monoclinic barium disilicate by r²SCAN shifted to the HSE06 gap -> refractive index at long wavelengths 1.60, electronic permittivity 2.57, refractive index at 589 nm 1.61, birefringence at long wavelengths 0.022, birefringence at 589 nm 0.022, Abbe number 70; vs experiment: BaSi2O5 (amorphous): refractive index 1.608 (at 589 nm, glass)
LiSrBr3 (space group C2/c) by r²SCAN+rVV10 shifted to the HSE06 gap -> refractive index at long wavelengths 1.75, electronic permittivity 3.08, refractive index at 589 nm 1.78, birefringence at long wavelengths 0.023, birefringence at 589 nm 0.025, Abbe number 36
orthorhombic Ba2InSe5Y (space group Cmc21) by r²SCAN+rVV10 shifted to the HSE06 gap -> refractive index at long wavelengths 2.47, electronic permittivity 6.09, refractive index at 589 nm 2.72, birefringence at long wavelengths 0.063, birefringence at 589 nm 0.084, onset of direct absorption at 1 per μm 2.16 eV
hexagonal MoS4Se4W3 (space group P-6m2) by r²SCAN shifted to the HSE06 gap with spin–orbit coupling -> refractive index at long wavelengths 3.45, electronic permittivity 11.9, refractive index at 589 nm 4.25, birefringence at long wavelengths 0.733, birefringence at 589 nm 1.479, onset of direct absorption at 1 per μm 1.74 eV
triclinic Ag2Br8MoTl (space group P-1) by r²SCAN+U+rVV10 shifted to the HSE06 gap -> refractive index at long wavelengths 2.21, electronic permittivity 4.90, refractive index at 589 nm 2.30, birefringence at long wavelengths 0.124, birefringence at 589 nm 0.158, onset of direct absorption at 1 per μm 1.53 eV
tetragonal Cl4CuLa (space group I41/amd) by r²SCAN+rVV10 shifted to the HSE06 gap -> refractive index at long wavelengths 1.83, electronic permittivity 3.37, refractive index at 589 nm 1.88, birefringence at long wavelengths 0.003, birefringence at 589 nm 0.002, Abbe number 27
rhombohedral CdCs4F12Ni3 (space group R-3m) by r²SCAN+U shifted to the HSE06 gap -> refractive index at long wavelengths 1.57, electronic permittivity 2.46, refractive index at 589 nm 1.58, birefringence at long wavelengths 0.007, birefringence at 589 nm 0.007, Abbe number 71
monoclinic Ba3CuO9Ta2 (space group C2/m) by r²SCAN shifted to the HSE06 gap -> refractive index at long wavelengths 2.00, electronic permittivity 4.02, refractive index at 589 nm 2.04, birefringence at long wavelengths 0.032, birefringence at 589 nm 0.035, Abbe number 39
triclinic Fe5O15Sr6 (space group P1) by r²SCAN+U shifted to the HSE06 gap -> refractive index at long wavelengths 2.20, electronic permittivity 4.86, refractive index at 589 nm 2.33, birefringence at long wavelengths 0.249, birefringence at 589 nm 0.462, onset of direct absorption at 1 per μm 1.93 eV
orthorhombic Ba2InSe5Tb (space group Cmc21) by r²SCAN+rVV10 shifted to the HSE06 gap -> refractive index at long wavelengths 2.48, electronic permittivity 6.14, refractive index at 589 nm 2.73, birefringence at long wavelengths 0.067, birefringence at 589 nm 0.098, onset of direct absorption at 1 per μm 2.16 eV
tetragonal At2Zn (space group P42/nmc) by r²SCAN shifted to the HSE06 gap with spin–orbit coupling -> refractive index at long wavelengths 2.45, electronic permittivity 6.00, refractive index at 589 nm 2.67, birefringence at long wavelengths 0.008, birefringence at 589 nm 0.004, onset of direct absorption at 1 per μm 1.45 eV
trigonal CeCl6InSr (space group P-31c) by r²SCAN+U shifted to the HSE06 gap -> refractive index at long wavelengths 1.65, electronic permittivity 2.72, refractive index at 589 nm 1.67, birefringence at long wavelengths 0.024, birefringence at 589 nm 0.025, Abbe number 42
triclinic As2S4Sr (space group P1) by r²SCAN+rVV10 shifted to the HSE06 gap -> refractive index at long wavelengths 2.60, electronic permittivity 6.78, refractive index at 589 nm 2.98, birefringence at long wavelengths 0.396, birefringence at 589 nm 0.775, onset of direct absorption at 1 per μm 2.19 eV
Tl2UF8 (space group I4/mmm) by r²SCAN shifted to the HSE06 gap -> refractive index at long wavelengths 1.78, electronic permittivity 3.17, refractive index at 589 nm 1.92, birefringence at long wavelengths 0.044, birefringence at 589 nm 0.075, Abbe number 4.8
triclinic C4H10N8O6Sr (space group P-1) by r²SCAN+rVV10 shifted to the HSE06 gap -> refractive index at long wavelengths 1.76, electronic permittivity 3.09, refractive index at 589 nm 1.84, birefringence at long wavelengths 0.511, birefringence at 589 nm 0.663, onset of direct absorption at 1 per μm 2.99 eV
orthorhombic BrCl3Rb4 (space group Cmmm) by r²SCAN+rVV10 shifted to the HSE06 gap -> refractive index at long wavelengths 1.56, electronic permittivity 2.44, refractive index at 589 nm 1.58, birefringence at long wavelengths 0.000, birefringence at 589 nm 0.000, Abbe number 46
tetragonal Ba4Cu2O9Sm2 (space group P-4n2) by r²SCAN shifted to the HSE06 gap -> refractive index at long wavelengths 2.04, electronic permittivity 4.18, refractive index at 589 nm 2.12, birefringence at long wavelengths 0.246, birefringence at 589 nm 0.358, Abbe number 16
trigonal Al2F9Fe (space group P-3m1) by r²SCAN+U shifted to the HSE06 gap -> refractive index at long wavelengths 1.40, electronic permittivity 1.97, refractive index at 589 nm 1.41, birefringence at long wavelengths 0.004, birefringence at 589 nm 0.004, Abbe number 59
triclinic C10H7CuN7O (space group P-1) by r²SCAN+rVV10 shifted to the HSE06 gap -> refractive index at long wavelengths 1.74, electronic permittivity 3.03, refractive index at 589 nm 1.77, birefringence at long wavelengths 0.313, birefringence at 589 nm 0.335, Abbe number 36
tetragonal H8MoNa3 (space group I-42m) by r²SCAN shifted to the HSE06 gap -> refractive index at long wavelengths 1.82, electronic permittivity 3.33, refractive index at 589 nm 1.88, birefringence at long wavelengths 0.014, birefringence at 589 nm 0.007, Abbe number 18
monoclinic Bi3LaTe6 (space group P21/m) by r²SCAN shifted to the HSE06 gap with spin–orbit coupling -> refractive index at long wavelengths 4.53, electronic permittivity 20.5, refractive index at 589 nm 4.27, birefringence at long wavelengths 0.510, birefringence at 589 nm 0.200, onset of direct absorption at 1 per μm 0.47 eV
Li2Ni(CO3)2 (space group P21/c) by r²SCAN+U shifted to the HSE06 gap -> refractive index at long wavelengths 1.64, electronic permittivity 2.70, refractive index at 589 nm 1.66, birefringence at long wavelengths 0.189, birefringence at 589 nm 0.200, Abbe number 53
K2NiF4-type caesium tetrachlorocadmate (space group I4/mmm) by r²SCAN+rVV10 shifted to the HSE06 gap -> refractive index at long wavelengths 1.70, electronic permittivity 2.88, refractive index at 589 nm 1.72, birefringence at long wavelengths 0.007, birefringence at 589 nm 0.008, Abbe number 39
LiHI (space group C2/m) by r²SCAN shifted to the HSE06 gap with spin–orbit coupling -> refractive index at long wavelengths 1.70, electronic permittivity 2.90, refractive index at 589 nm 1.74, birefringence at long wavelengths 0.038, birefringence at 589 nm 0.042, Abbe number 29